Computed values

Na₂PdP₂O₇ (space group Imm2) was studied in the Bethe-Salpeter equation (on r2SCAN's bands), where its binding energy of the lowest singlet exciton by the Bethe-Salpeter equation equals 2.690 eV, its separation of the lowest singlet from the first that isn't dark equals 252 meV and its height of the lowest singlet exciton above the lowest triplet equals 570.4 meV.
Within DFT (r2SCAN), ReOs3 (space group P63/mmc) is found to have a formation energy of -0.09 eV/atom.
Within PBEsol, Reuss's bound at 300 K, LaBC5 (space group Amm2) is found to have a Reuss bulk modulus at 300 K by PBEsol of 135.9 GPa.
Within r2SCAN with spin-orbit coupling, gamma-silver sulfide iodide is found to have a share of the conduction edge's spins on one axis in r2SCAN of 36 %, a spin splitting at the conduction edge in r2SCAN of 0.000 meV, a spin splitting at the valence edge in r2SCAN of 217 meV, a Rashba coefficient of the conduction edge in r2SCAN of 0.06 eV Å and a valley splitting of the valence edge in r2SCAN of 217 meV.
CaPd₂H₂ (space group Immm) was studied in DFT (r2SCAN), where its formation energy equals -0.45 eV/atom.
MgCdO₂ (space group Pna2₁) was studied in hybrid DFT (HSE06), where its theoretical least direct gap equals 2.90 eV.
Within DFT (r2SCAN), Cu₂BeSiSe₄ (space group I4̄2m) (temperature: 300) is found to have a lattice thermal conductivity in its best direction at 300 K by the Boltzmann equation in r2SCAN of 8.65 W/(m K), a mean lattice thermal conductivity with one isotope of each element at 300 K by the Boltzmann equation in r2SCAN of 8.08 W/(m K), a share of the heat-carrying phonons' scattering that is by four-phonon collisions at 300 K by the Boltzmann equation in r2SCAN of 13 % and a free path beyond which half of the heat is carried at 300 K by the Boltzmann equation in r2SCAN of 102.7 nm.
Zn₂GaSbSe₂ (space group P3m1) was studied in r2SCAN+rVV10, where its density equals 5.41 g/cm³, its energy above competing phases equals 56 meV/atom and its cohesive energy equals 3.00 eV/atom.
Ba₂SrBr₆ (space group I4/mmm) was studied in r2SCAN, of the electrons alone, where its birefringence equals 0.003 and its refractive index equals 1.768.
Within DFT (r2SCAN), NaCa2Cu3Sb3 (space group P6322) is found to have a formation energy of -0.61 eV/atom.
Within DFT (r2SCAN), AsP (space group R3m) is found to have a formation energy of 0.06 eV/atom.
Nb₂OCl₇ (space group Cm) was studied in hybrid DFT (HSE06), where its theoretical band gap equals 2.21 eV.
NdScNi4 (space group F-43m) was studied in DFT (r2SCAN), where its formation energy equals -0.35 eV/atom.
CsAgZrTe₃ (space group Cmcm) was studied in hybrid DFT (HSE06), where its theoretical least direct gap equals 0.32 eV.
Within the learned potential PET-MAD, at its own relaxed structure and not DFT's, La₅MgAl₂ (space group Amm2) is found to have a volume in a learned potential, at its own relaxed structure of 29.54 Å³ per atom, a formation energy in a learned potential, at its own relaxed structures of -0.263 eV per atom and an energy above rivals in a learned potential, at its own relaxed structures of 27 meV per atom.
Cs2PdSe2 (space group Immm) was studied in r2SCAN+rVV10, where its magnetic moment equals 0.00 μB/atom.